r2SCAN+U+rVV10 run on V2MoO7 [P21/c] (remark: the magnetic order is undecided) finished: largest local moment = 0.86 μB, saturation magnetisation μ_0M_s = 0.00 T, ferromagnetic stabilization energy relative to the lowest competing magnetic order = -1 meV per magnetic atom
DFT (r2SCAN) run on orthorhombic Cu2Mg2O3 [Cmm2, no. 35] finished: largest local moment = 0.58 μB, saturation magnetisation μ_0M_s = 0.02 T, abs(P(E_F)) = 23 %, ferromagnetic stabilization energy relative to the lowest competing magnetic order = -36 meV per magnetic atom
DFT (r2SCAN) run on tetragonal MgFe2Ir4Al [I41/amd, no. 141] finished: largest local moment = 3.47 μB, saturation magnetisation μ_0M_s = 0.96 T, abs(P(E_F)) = 82 %, ferromagnetic stabilization energy relative to the lowest competing magnetic order = 166 meV per magnetic atom
DFT (r2SCAN) run on tetragonal CrAgAl2 [P4/nmm, no. 129] finished: largest local moment = 2.30 μB, saturation magnetisation μ_0M_s = 0.00 T, abs(P(E_F)) = 0.00 %
r2SCAN+rVV10 run on HgGeMoBr6 [P-1] finished: largest local moment = 1.92 μB, saturation magnetisation μ_0M_s = 0.00 T, ferromagnetic stabilization energy relative to the lowest competing magnetic order = -128 meV per magnetic atom
DFT (r2SCAN) run on trigonal Mn2CoSi3 [P3, no. 143] (remark: the magnetic order is undecided) finished: largest local moment = 2.42 μB, ferromagnetic stabilization energy relative to the lowest competing magnetic order = 4 meV per magnetic atom
r2SCAN+rVV10 run on trigonal Mg5CrAs4 [P-3m1, no. 164] (remark: the magnetic order is undecided) finished: largest local moment = 3.50 μB, saturation magnetisation μ_0M_s = 0.02 T, abs(P(E_F)) = 30 %
DFT (r2SCAN) run on tetragonal Mn2ZnAl [I4/mmm, no. 139] (remark: the magnetic order is undecided) finished: largest local moment = 3.20 μB, saturation magnetisation μ_0M_s = 1.32 T, abs(P(E_F)) = 52 %, ferromagnetic stabilization energy relative to the lowest competing magnetic order = 0.0 meV per magnetic atom
DFT (r2SCAN) run on tetragonal CrMn4B3 [I4/mcm, no. 140] finished: largest local moment = 2.24 μB, saturation magnetisation μ_0M_s = 1.14 T, abs(P(E_F)) = 68 %
r2SCAN+U+rVV10 run on triclinic LaVF7 [P-1, no. 2] (remark: the magnetic order is undecided) finished: largest local moment = 0.76 μB, saturation magnetisation μ_0M_s = 0.11 T, ferromagnetic stabilization energy relative to the lowest competing magnetic order = 0.0 meV per magnetic atom
r2SCAN+U run on spinel LiCr2O4 finished: largest local moment = 2.18 μB, saturation magnetisation μ_0M_s = 0.84 T, abs(P(E_F)) = 100 %, ferromagnetic stabilization energy relative to the lowest competing magnetic order = 7 meV per magnetic atom
r2SCAN+U run on monoclinic ScTi3O6 [C2/m, no. 12] finished: largest local moment = 0.71 μB, saturation magnetisation μ_0M_s = 0.10 T
DFT (r2SCAN) run on cubic Mn2TiSn [Fm-3m, no. 225] finished: largest local moment = 3.47 μB, saturation magnetisation μ_0M_s = 0.92 T, abs(P(E_F)) = 37 %
DFT (r2SCAN) run on GdV [Pm-3m] (remark: the magnetic order is undecided) finished: largest local moment = 7.16 μB, saturation magnetisation μ_0M_s = 1.83 T, abs(P(E_F)) = 44 %, ferromagnetic stabilization energy relative to the lowest competing magnetic order = -106 meV per magnetic atom
DFT (r2SCAN) run on NbMnAuSnSi [P21/m] finished: largest local moment = 3.18 μB, ferromagnetic stabilization energy relative to the lowest competing magnetic order = -28 meV per magnetic atom
r2SCAN+rVV10 run on trigonal NiCo3S4 [P-3m1, no. 164] finished: largest local moment = 1.29 μB, saturation magnetisation μ_0M_s = 0.21 T, abs(P(E_F)) = 49 %, ferromagnetic stabilization energy relative to the lowest competing magnetic order = -78.7 meV per magnetic atom